Calculated properties

Calculations on hexagonal Fe6CSi2 in P-62m (FM) with DFT (PBEsol) yield a min. optical phonon freq. at Γ (imag. as negative) of 37.74 cm-1.